With r2SCAN+rVV10, we obtain for the band of the symmetric Ru-C stretch of CH3 bonded to three Ru (one mode per cell) at the reacting site before the step Me* + H* → CH4 (earlier: CH4 dissociates at a bond to H) on bare Ru(0001) (1.0 nm² cell) a mean internuclear distance r of the bonds taking part in the stretch of 2.286 angstrom and a longitudinal Cartesian force constant between the bonded atoms of 2.2 eV/Å².
Calculations on Cd at the Dy position (Cd_Dy) in cubic dysprosium sesquioxide (Wyckoff 8a site with 6 O neighbours, mean distance 2.28 Å, under the most favourable growth conditions, Δμ_Cd = -1.42 eV and Δμ_Dy = -7.83 eV relative to the elemental phases) with r2SCAN with HSE06 band edges (remark: the guest's 4f shell is frozen; not checked against measurements) yield a charge-state -1 formation energy (EF at the VB maximum) of 3.00 eV, a charge-state -2 formation energy (EF at the VB maximum) of 8.66 eV, a charge-state -3 formation energy (EF at the VB maximum) of 13.69 eV and a midgap formation energy of 0.28 eV.
With PBEsol with spin-orbit coupling, we obtain for 1L In2SSe2 (α-In2Se3 prototype, bottom→top Se-In-S-In-Se) (polar initial geometry, 4-coordinated metal lower and 6-coordinated metal upper, then relaxed) (remark: not checked against measurements) a zone-center VBM energy with the top-side vacuum level set to zero of -6.258 eV and a conduction band minimum at Γ relative to the top vacuum level of -5.508 eV.
Calculations on Ge on Si's site next to a vacancy of C in 4H-SiC (P63mc) (in its lowest form at each charge) with DD-r2SCAN (remark: not checked against measurements) yield a relaxation volume at charge +1, Fermi level at the top of the valence band of 1.1 Å^3, a V_rel (q = +1, EF = CBM) of 1.6 Å^3, a sensitivity of the defect formation energy to biaxial tensile strain in the (001) plane, charge state +1, electron chemical potential at the VBM of -44 meV/%, a minimum ∂E_form/∂ε over orientations, uniaxial tension along [100] with lateral relaxation, charge state +1, Fermi level at Ev of -37 meV/% and a max. dE_f/dε over orientations (uniaxial stress ∥ [100], tensile ε > 0, q = +1, EF = E_VBM) of 21 meV/%.
Calculations on potassium replacing zinc in ZnO (q = 0, S = 1/2, approximate Cs symmetry) with HSE06 yield a total spin population on the K atoms of 0.02 electrons, a total spin population on the O atoms of 0.97 electrons and a total spin population on the Zn atoms of 0.01 electrons.
With PBEsol on r2SCAN+rVV10 geometries, we obtain for a free-standing (101) film of 4 cation layers cut from polar orthorhombic (Pca21) ZrO2 (polar axis c, with 3 H2O taken up on each face and 1 × (H⁺ taken off on the positive face and H⁺ added on the negative face) per 37 Å² cell) (remark: not checked against measurements; the bare film is only metastable) a H2O adsorption energy per cell relative to the bare film (negative = favorable) of -8.371 eV.
Calculations on substitutional C on the Si site near the SiO2/4H-SiC(1-100) interface (interface 1, depth 5.8 Å into a-SiO2, 4 oxygen neighbors) with HISS (remark: one site in one model; shallow levels aren't counted; includes a wider rearrangement of the stack; its depth differs with its charge) yield a q(EF = E_VBM), 4H-SiC of 1 e and a stable charge state at the CBM of 4H-SiC of 0.00 e.
With BEEF-vdW on rescaled rev-vdW-DF2 geometries, we obtain for Hf in place of one Si atom 1.9 Å below the Co/Si-terminated CoSi2(110) surface (remark: the same calculation in rev-vdW-DF2 missed its lab check on pure metals) a formation energy of substitutional Hf on the Si site (referenced to the elemental solids) of 0.20 eV and an energy of segregation from the corresponding site 3.8 Å deep to this site (negative if favorable) of -0.15 eV.
With ωB97M-V//ωB97X-D3(BJ), we obtain for the gas-phase dissociation Rh(iPr-amd)(C2H4)⁻ → Rh(C2H4) + iPr-amd⁻ (iPr-amd: N,N'-diisopropylacetamidinato) (remark: not checked against measurements) an E_diss at 0 K of 2.15 eV.
With rev-vdW-DF2, we obtain for the band of the antisymmetric Hf-Cl stretch of Cl bonded to Hf (one mode per cell) at the reacting site after the step Ta-O-H* + HfCl4 → Ta-O-HfCl3* + HCl (earlier: TaCl5 binds at O-H and loses Cl as HCl, then H2O replaces the grafted group's Cl with OH, releasing HCl (four times)) on α-cristobalite SiO2(101) surface with 4.9 single silanol groups per nm² (1.6 nm² surface cell) (remark: such values missed their lab check in r2SCAN+rVV10; the product may have lower forms; less sure, as it couples to atoms that were held) a band position (harmonic approximation) of 321 1/cm.
Calculations on Al at the Mg position next to B at the Mg position (Al_Mg–B_Mg) in periclase (magnesium monoxide) (charge +2, Cs symmetry, local vibrational mode: the 2nd highest of 4) with HSE06 at r2SCAN's lattice (remark: its lab check passed, but had no case like this) yield a vibrational wavenumber in the harmonic approximation using a cell with 78 sites and a single k point of 1178 1/cm.
Calculations on a vacuum-separated ZrO2 (111) slab containing 6 cation planes and constructed from the non-centrosymmetric orthorhombic structure (space group Pca2_1) (polar axis c, 1×2 cell, 2 OH⁻ on the positive face and 2 H⁺ on the negative face, doped with 1 Si for Zr per 92 Å² cell, dopants in the middle layers) with r2SCAN+rVV10 (remark: not checked against measurements) yield a mean doping-induced bond-vector change in cation layer 1 from the positive polar face of 0.15 angstrom, a mean doping-induced bond-vector change in cation layer 2 from the positive polar face of 0.12 angstrom, a mean doping-induced bond-vector change in cation layer 3 from the positive polar face of 0.17 angstrom, a mean doping-induced bond-vector change in cation layer 4 from the positive polar face of 0.06 angstrom, a mean doping-induced bond-vector change in cation layer 5 from the positive polar face of 0.02 angstrom and a mean doping-induced bond-vector change in cation layer 6 from the positive polar face of 0.01 angstrom.